[rev-vdW-DF2] reaction Mo(CH2CHCH2)Cp(CO)* → Mo(CH2CHCH2)(CO)* + (Cp)* on Mo(111) (remark: this method puts whole depositions too far uphill): reaction energy for separately adsorbed reactants and products = -0.42 eV
[optB88-vdW//rev-vdW-DF2] elementary step cyclo[C(CH2CH3)(O)CCCHCH]* → cyclo[C(CH2CH3)(O)CCCCH]* + H* on the Ru(10-15) surface (remark: not checked against measurements): reaction energy for separately adsorbed reactants and products = 0.12 eV
[HSE06-D3(BJ)//r2SCAN+rVV10] otherwise clean Si(001)-(2×1) surface, reaction SiH2* → SiH* + H* (decomposition of an adsorbed fragment; the group's H moves to a surface Si atom that is bonded to its site) bridging neighbouring atoms of two dimers in one row (Ge and Ge), in-plane supercell area 2.36 nm² (remark: not checked against measurements; a state with two lone dangling bonds may have a lower, spin-polarized form): reaction energy (ΔE_rxn) = 0.22 eV
[r2SCAN+rVV10//rev-vdW-DF2] scission of surface-bound CNC(CH2)NC into surface-bound CH2CNC and CN on Rh(111) (remark: not checked against measurements; the slab's lower magnetic state isn't used): reaction energy for separately adsorbed reactants and products = 0.21 eV